Calculated properties

Crystal; Symmetry; Theory; ΔE_mix vs. I4̄2m AgCu₂AsSe₄ and I4̄2m AgCu₂BiSe₄ [meV atom⁻¹]
Ag₂AsBiCu₄Se₈; No. 38; HISS; 8.159